Computed values

## AlB2-type CrB2 [P6/mmm]
HSE06 results
v_t (polycrystal): 6.435 km s⁻¹
Debye temperature from elastic constants: 1054 K
lab value: Debye temperature = 726 K